{"compound": "Mn2Au(001)/TiAlN2(001) [rock salt (100)]", "method": "r²SCAN+rVV10", "interfacial work of separation [J/m2]": 2.35, "minimum atom–atom distance between film and substrate [Å]": 2.04, "contact potential difference Φ(Mn2Au) − Φ(TiAlN2) [eV]": 2.29}
{"compound": "Ag(100)/PbPo(100)", "method": "r²SCAN+rVV10", "remark": "this method failed a lab check: work of separation", "interfacial work of separation [J/m2]": 1.07}
{"compound": "ZnTe(100)/CuInTe2(001), fit 2", "method": "r²SCAN+rVV10", "interfacial work of separation [J/m2]": 1.60, "minimum atom–atom distance between film and substrate [Å]": 2.57, "interfacial dipole energy [eV]": 0.0660}
{"compound": "GaTe(20-1)/KCuO2(110)", "method": "r²SCAN+rVV10", "interfacial work of separation [J/m2]": 0.205, "minimum atom–atom distance between film and substrate [Å]": 3.46, "interfacial dipole energy [eV]": 0.661}
{"compound": "TiN(100)/zinc-blende BN(100), fit 2", "method": "r²SCAN+rVV10", "remark": "this method failed a lab check: work of separation", "interfacial work of separation [J/m2]": 2.73}
{"compound": "Cu15Si4(110)/Cu(100)", "method": "r²SCAN+rVV10", "interfacial work of separation [J/m2]": 3.18, "minimum atom–atom distance between film and substrate [Å]": 2.33, "contact potential difference Φ(Cu15Si4) − Φ(Cu) [eV]": -0.0667}
{"compound": "CaSc2O4(001)/ZrSe2(0001)", "method": "r²SCAN+rVV10", "interfacial work of separation [J/m2]": 0.401, "minimum atom–atom distance between film and substrate [Å]": 2.82, "interfacial dipole energy [eV]": -0.213}
{"compound": "CdF2(111)/AlGa3N4(010) [wurtzite (11-20)]", "method": "r²SCAN+rVV10", "interfacial work of separation [J/m2]": 1.55, "minimum atom–atom distance between film and substrate [Å]": 1.74, "interfacial dipole energy [eV]": 0.145}
{"compound": "Cmcm ScSi(010) on R-3m MoB2(01-12)", "method": "r²SCAN+rVV10", "interfacial work of separation [J/m2]": 3.09, "minimum atom–atom distance between film and substrate [Å]": 2.38, "contact potential difference Φ(ScSi) − Φ(MoB2) [eV]": -1.64}
{"compound": "BaMg2Bi2(10-11)/Ca4Sb2O(001)", "method": "r²SCAN+rVV10", "interfacial work of separation [J/m2]": 0.833, "minimum atom–atom distance between film and substrate [Å]": 2.87, "interfacial dipole energy [eV]": 0.0282}
{"compound": "BeO(10-10)/Pb2OClF(001)", "method": "r²SCAN+rVV10", "interfacial work of separation [J/m2]": 0.789, "minimum atom–atom distance between film and substrate [Å]": 1.60, "interfacial dipole energy [eV]": 0.430}
{"compound": "NaH(100)/rhombohedral Al2O3(0001)", "method": "r²SCAN+rVV10", "interfacial work of separation [J/m2]": 1.40, "minimum atom–atom distance between film and substrate [Å]": 1.62, "interfacial dipole energy [eV]": -1.66}